Simulation summary

amorphous Ga-Zn oxide (Ga:Zn = 2:1), O atom (bonded to 2 Ga and 1 Zn; to 3 Ga without the defect; 1.75 Å from the defect) at an O vacancy (charge +2; the missing O was bonded to 2 Ga and 1 Zn; nearest metals Zn at 1.9 Å, Ga at 2.5 Å, Ga at 2.8 Å, Ga at 2.8 Å and Ga at 3.2 Å) / HSE06 on r2SCAN geometries (remark: such values missed their lab check; a learned potential made the glass) / quadrupole coupling C_Q of ¹⁷O: 5.88 MHz
CH3CH2OH adsorbed on Mo(110) precovered with 4.5 N(CH3)2 per nm², 1.12 nm² cell / rev-vdW-DF2 (remark: the layer rearranges into a higher form than its reference, and a lower one may exist) / net Bader charge on the adsorbate: -0.11 e / work function change on adsorption: 0.22 eV / highest harmonic wavenumber of the adsorbate: 3238 cm-1
amorphous In-Zn oxide (In:Zn = 1:5), O atom (bonded to 4 Zn; 3.23 Å from the defect) at interstitial H (charge -1; as H on metal; nearest metals Zn at 1.6 Å, Zn at 1.7 Å, Zn at 2.9 Å, Zn at 3.2 Å and Zn at 3.2 Å) / r2SCAN (remark: such values missed their lab check; a learned potential made the glass; usually not the lowest form at this charge; includes a lasting rearrangement of the glass) / quadrupole coupling C_Q of ¹⁷O: -2.36 MHz / field-gradient asymmetry η: 0.71
gas-phase dissociative electron attachment e⁻ + Y(NH2)(OEt)2 → Y(OEt)2⁻ + NH2 / ωB97M-V//ωB97X-D3(BJ) (remark: not checked against measurements) / thermochemical threshold energy at 0 K: 3.30 eV
clean Ge(100)-p(2×2) with buckled dimers, surface Ge atom (bonded to 3 Ge, and to Ti of the adsorbate; 0.3 Å below the adsorbate-free surface's top heavy atom) beside intact adsorbed Ti(NMe2)4, coverage 0.78 per nm² / HSE06 ΔSCF on r2SCAN+rVV10 geometries (remark: its lab check passed, but had no case like this; a 3p hole stands in for the 3d one) / core-level Ge 3d5/2 binding energy (from the vacuum level of the adsorbate-free surface, calibrated to one measured line): 33.27 eV / core-level Ge 3d5/2 binding-energy shift (relative to the substrate's own line): -0.55 eV
TiAlN$_{2}$ in I4$_{1}$/amd, P bound to the Al vacancy, P next to 3 N, one Ti atom moved from its own site to a site of Al, including the vacancy's formation, P taken from P2 gas, removed Al referred to the pure element / PBEsol on rescaled r2SCAN geometries (remark: not checked against measurements) / solution energy (without zero-point energy): 3.13 eV / solution energy (with zero-point energy from r2SCAN): 3.18 eV
CO$_{2}$(ads) → CO(ads) + O(ads) on Ir(211) with a preadsorbed CO density of 9.1 nm⁻², 1.09 nm² cell / rev-vdW-DF2 (remark: not checked against measurements) / reaction energy (each species adsorbed separately): 0.35 eV
alpha-quartz germanium dioxide in P3$_{1}$21, Ag interstitial (Ag$_{\mathrm{i}}$), with the pure elements as reservoirs / r2SCAN with HSE06 band edges (remark: a lower state may be missing; not checked against measurements) / formation energy with Fermi level in mid gap: 0.86 eV / most stable charge with Fermi level in mid gap: 1 e
rock-salt ZrN in Fm-3m, In migration by the vacancy mechanism, path: the lowest for long-range travel, on Zr's site, paired with a vacancy of Zr / PBEsol (remark: a rival form or path lies close; not checked against measurements) / lowest principal value of the saddle's elastic dipole less the ground state's orientation average (positive if it expands the crystal): 5.1 eV / middle principal value of the saddle's elastic dipole less the ground state's orientation average (positive if it expands the crystal): 7.6 eV / highest principal value of the saddle's elastic dipole less the ground state's orientation average (positive if it expands the crystal): 25.8 eV
amorphous InGaZnO_x (In/Ga/Zn molar ratio 1/4/1), O atom (neighbours Ga at 1.87 Å (which has 4 O), Ga at 1.94 Å (6 O), Zn at 1.95 Å (4 O), Zn at 2.39 Å (5 O)), defect-free, quenched sample 8, 1 eV broadening, energy scale calibrated to ZnO's measured peak / r2SCAN with a full core hole (remark: not checked against measurements; a learned potential made the glass) / peak cross-section of the O K-edge absorption (1st of 3 peaks): 0.93 Mb / peak cross-section of the O K-edge absorption (2nd of 3 peaks): 1.16 Mb / peak cross-section of the O K-edge absorption (3rd of 3 peaks): 1.03 Mb
Ru$_{2}$Al$_{3}$ in I4/mmm, vacancy-mediated Ge diffusion, on Al's site, paired with a vacancy of Al, rich limits set by the pure elements or spontaneous vacancies, ignoring other compounds / r2SCAN (remark: this method missed its lab check; an upper bound; diffusion in real samples may be far faster) / activation energy of diffusion with equilibrium vacancies (Ru-rich): 2.85 eV / activation energy of diffusion with equilibrium vacancies (Al-rich): 4.12 eV
amorphous In-Ga-O with In:Ga = 1:2, O atom (bonded to 2 Ga; 3.24 Å from the defect) at interstitial H (charge -1; as a hydroxyl; nearest metals Ga at 2.4 Å, In at 2.6 Å, Ga at 2.7 Å, Ga at 2.8 Å and Ga at 3.1 Å) / r2SCAN (remark: not checked against measurements; a learned potential made the glass; metals trap two of the electrons, and in HSE06 such forms are almost never as stable as charge +1; includes a lasting rearrangement of the glass; without the cell's charged background, about 0.2 eV higher per unit of positive charge; with the core hole its sign may differ) / initial-state O 1s binding-energy shift (relative to its element's mean in the defect-free film): -0.60 eV / initial-state O 1s binding-energy shift (relative to the same atom without the defect): 0.32 eV
reaction Ru(chd)(CO)2* → Ru(chd)(CO)* + CO* on Ru(10-15), chd: 1,3-cyclohexadiene / harmonic transition-state theory on optB88-vdW//rev-vdW-DF2 (remark: the same calculation in rev-vdW-DF2 missed its lab check on barriers; an adsorbate's ring lies on the surface, and has nearly left its metal) / log10 of the backward rate constant in s⁻¹ (300 °C, per site at unit coverages): 12.6
NH$_{3}$ on the Sc/Si-terminated ScSi(010) surface (c < a < b setting) / rev-vdW-DF2 / shortest bond from adsorbate N to surface Sc: 2.34 Å / longest N-H bond length within the adsorbate: 1.03 Å
hydroxylated α-Al2O3(0001), with 15.3 bridging OH per nm², band of the symmetric Al-C stretch of CH3 bonded to Al (3 modes per cell) at the reacting site after the step O-SiMe3* + Al2Me6 → O-Al2Me5* + SiMe4 (earlier: SiMe3(NMe2) binds at O-H and loses NMe2 as HNMe2), 1.4 nm² cell / rev-vdW-DF2 (remark: such values missed their lab check in r2SCAN+rVV10; the product may have lower forms; less sure, as it couples to atoms that were held) / harmonic wavenumber (intensity-weighted mean): 505 cm-1
α-cristobalite SiO$_{2}$(101) slab with 4.9 single Si–OH groups per square nanometer of surface, reaction O-AlMe2* + iPrOH → O-AlMe(OiPr)* + CH4 (co-reactant's ligand exchange; following O-H* + AlMe3 → O-AlMe2* + CH4; the grafted Al is bonded to one O and one OH of the surface), 1.63 nm² cell / r2SCAN+rVV10 / Al-O distance at the transition state (a bond that the reaction forms): 1.89 Å / H-O distance at the transition state (a bond that the reaction forms): 1.33 Å / H-C distance at the transition state (a bond that the reaction forms): 1.40 Å / O-H distance at the transition state (a bond that the reaction breaks, shorter of two): 1.10 Å / O-H distance at the transition state (a bond that the reaction breaks, longer of two): 1.24 Å / Al-C distance at the transition state (a bond that the reaction breaks): 2.08 Å
CH$_{3}$CH$_{2}$I* dissociation to CH$_{2}$CH$_{2}$I* + H* on Cl/Rh(111) with 6.0 Cl atoms/nm², 1.01 nm² cell / harmonic transition-state theory on optB88-vdW//rev-vdW-DF2 (remark: the same calculation in rev-vdW-DF2 missed its lab check on clean surfaces' barriers; any barrier to entering the layer is left out) / log10 of the reaction probability per collision from the gas (300 °C, if the layer doesn't block it): -5.1
bare GaAs(110), N atom (in FN; bonded to F, and to As and Ga of the surface) of reacted NF3 (split into FN (on As and Ga) and 2 × F (on Ga)), coverage 0.74 per nm² / r2SCAN ΔSCF on r2SCAN+rVV10 geometries (remark: its lab check passed, but had no case like this; other products may be lower; less sure, as electrons probably drifted into a level that the hole pulls down) / core-level N 1s binding energy (from the vacuum level of the adsorbate-free surface, calibrated to one measured line): 404.04 eV
amorphous InGaZnO_x (In/Ga/Zn molar ratio 1/3/2), O atom (bonded to 1 In, 1 Ga and 1 Zn; 2.84 Å from the defect) at an O vacancy (charge 0; the missing O was bonded to 2 In, 1 Ga and 1 Zn; nearest metals In at 1.8 Å, Zn at 1.9 Å, In at 2.3 Å, Zn at 3.2 Å and Ga at 3.2 Å) / r2SCAN (remark: not checked against measurements; a learned potential made the glass; includes a lasting rearrangement of the glass; with the core hole its sign may differ) / initial-state O 1s binding-energy shift (relative to its element's mean in the defect-free film): -0.34 eV / initial-state O 1s binding-energy shift (relative to the same atom without the defect): 0.00 eV
a-HfO$_{2}$ functionalized with OH at 6.7 groups/nm², In atom (bonded to 3 Cl, and to 2 O of the surface) of intact adsorbed InCl3, coverage 0.84 per nm² / HSE06 ΔSCF on r2SCAN+rVV10 geometries (remark: its lab check passed, but had no case like this; one small patch, and a learned potential made the glass; its calibration, in a metal, may not carry over) / core-level In 3d5/2 binding energy (from the vacuum level of the adsorbate-free surface, calibrated to one measured line): 450.22 eV
wurtzite ZnO in P63mc, Ba on Zn's site, neutral, 1e20 defects/cm³ / r2SCAN + T-matrix and Boltzmann transport (remark: this method missed its lab check) / mean phonon-defect scattering rate from the mass change alone (1.5 THz): 1.9 ns⁻¹ / mean phonon-defect scattering rate from the mass change alone (2 THz): 12 ns⁻¹ / mean phonon-defect scattering rate from the mass change alone (3 THz): 27 ns⁻¹ / mean phonon-defect scattering rate from the mass change alone (4 THz): 20 ns⁻¹
SiO2 on the polar faces of GaN, N atom (bonded to 1 Ge at 1.79 Å and 3 Ga at 1.97 to 2.01 Å; bonded to the added Ge; 1.6 Å into the GaN from the interface at the Ga face (0001) of GaN) at a Ga dangling bond (backed by three N) with Ge in place of the Ga (charge +2; 1.2 Å into the GaN from the interface at the Ga face (0001) of GaN) in a stack / HSE06 ΔSCF (remark: atoms' shifts narrowly missed their lab check; one small model of the interface) / core-level N 1s binding-energy shift (relative to the same atom without the defect): 2.16 eV
amorphous In-Ga oxide (In:Ga = 1:1), In atom (bonded to 5 O; 3.58 Å from the defect) at an O vacancy holding one H (charge +1; as H on metal; the missing O was bonded to 2 In and 1 Ga; nearest metals Ga at 1.7 Å, In at 2.2 Å, In at 2.3 Å, In at 3.6 Å and In at 3.7 Å) / LAK on r2SCAN geometries (remark: such values missed their lab check, which had only other elements; a learned potential made the glass) / quadrupole coupling C_Q of ¹¹⁵In: 142 MHz
RuAl(110) with 4.0 Cl per square nanometre adsorbed on its terrace, etch step *RuCl2 + *Cl → RuCl3(g) (the Ru is an adatom, and takes Cl from the terrace), 1.00 nm² cell / r2SCAN+rVV10 (remark: its electronic state is in doubt; r2SCAN+rVV10's magnetism here may be an artefact; the open-shell product is less sure) / zero-point correction to the reaction energy (to the separated products): -0.04 eV
amorphous In-Zn-O with In:Zn = 2:1, O atom (bonded to 3 In and 1 Zn; 2.77 Å from the defect) at an O vacancy holding one H (charge -1; as H on metal; the missing O was bonded to 2 In and 2 Zn; nearest metals Zn at 2.1 Å, Zn at 2.2 Å, In at 2.5 Å, In at 2.5 Å and In at 3.2 Å) / r2SCAN (remark: not checked against measurements; a learned potential made the glass; the structure isn't a minimum in HSE06; it may ionize in a larger cell; metals trap two of the electrons, and in HSE06 such forms are almost never as stable as charge +1; includes a lasting rearrangement of the glass; without the cell's charged background, about 0.2 eV higher per unit of positive charge; with the core hole its sign may differ) / initial-state O 1s binding-energy shift (relative to its element's mean in the defect-free film): -0.05 eV / initial-state O 1s binding-energy shift (relative to the same atom without the defect): -0.05 eV
O-vacancy defect near the interface of an amorphous La$_{2}$O$_{3}$ film on amorphous HfO$_{2}$, 5.2 Å into the amorphous HfO2 from interface 2, at a site bonded to 3 Hf / HSE06 (remark: one site in one model) / net spin moment (charge state 0): 0.00 μB / shortest distance across the vacancy, Hf-Hf (charge state 0): 3.16 Å
(V_O + H) near the interface of β-Ga$_{2}$O$_{3}$(-201) with overlying amorphous Al$_{2}$O$_{3}$, 6.0 Å into the β-Ga2O3 from interface 1 / HSE06 (remark: one site in one model; the passivant doesn't stay bonded at the defect; its depth differs with its charge) / net spin moment (charge state +3): 0.00 μB / length of the H atom's shortest bond, to O (charge state +3): 0.977 Å / intrinsic atomic orbital (IAO) charge of the H atom (charge state +3): 0.39 e
amorphous SiOCN with 11% H (modelled as Si40O40N18C10H14), reaction Si-O + H2S → Si-SH + H-O of one molecule with one Si-O bond, at one 1.66 Å bond picked as typical, with the attacked Si bonded to 2 O, 1 N and 1 C, and the leaving O to 2 Si at an angle of 120° to the bond / rev-vdW-DF2 on r2SCAN+rVV10 geometries (remark: the same calculation in r2SCAN+rVV10 missed its lab check on reaction energies; the glass is a bond-switching model; the attacked bond doesn't fully break) / reaction energy (from the free gas and the empty glass, negative if favourable): 2.23 eV
a free-standing (011) film of 4 cation layers cut from polar orthorhombic (Pca21) ZrO2, polar axis c, with 3 H2O taken up on each face and 1 × (H⁺ taken off on the positive face and H⁺ added on the negative face) per 38 Å² cell / r2SCAN+rVV10 (remark: not checked against measurements) / surface stress along the cell's 5.27 Å edge (positive if tensile): -0.43 N/m / surface stress perpendicular to the cell's 5.27 Å edge (positive if tensile): 1.28 N/m / magnitude of the shear surface stress along the cell's 5.27 Å edge: 0.05 N/m
Pca2₁ HfO$_{2}$ with 6.25% Er on cation sites, compensated by vacancies on 1.56% of O sites, (001) film at +2% biaxial strain, one quasi-random Hf30Er2O63 cell, uniform polarization reversal with oxygen crossing the cation planes, through Pbcm / r2SCAN (remark: not checked against measurements) / switching barrier: 186.2 meV per formula unit / energy of the reversed state relative to the start, with the dopants left in place: 3.8 meV per formula unit / spontaneous polarization (half the charge switched along c): 71.7 μC/cm²
gas-phase reaction TiCl3(Me-amd) → TiCl2(Me-amd) + Cl, Me-amd: N,N'-dimethylacetamidinato / a collision-limit estimate on r2SCAN-D4//PBE0-D3(BJ) (remark: not checked against measurements) / log10 of an upper bound on the high-pressure rate constant in s⁻¹ (400 °C): -11.5
an Al vacancy near the interface of Al2O3 on Al0.25Ga0.75N(0001), 6.0 Å into the Al0.25Ga0.75N from interface 1, the Ga face, (0001), of Al0.25Ga0.75N against Al2O3, at a site bonded to 4 N / HSE06 (remark: one site in one model) / net spin moment (charge state 0): 3 μB / shortest distance across the vacancy, N-N (charge state 0): 3.42 Å / largest Hirshfeld spin of one atom, on N (charge state 0): 0.62 μB